Computed values

[r2SCAN+rVV10] amorphous Si3N4 slab terminated by NH2 (4.3 nm⁻²) and NH (4.3 nm⁻²), surface N atom (bonded to 3 Si; 3.7 Å below the adsorbate-free surface's top heavy atom) beside intact adsorbed Hf(NMe2)4, coverage 0.86 per nm² (remark: one small patch, and a learned potential made the glass; the surface is metastable, as it has a lower form; a bond of the surface opens): shortest bond length N-Si = 1.73 Å, longest bond length N-Si = 1.81 Å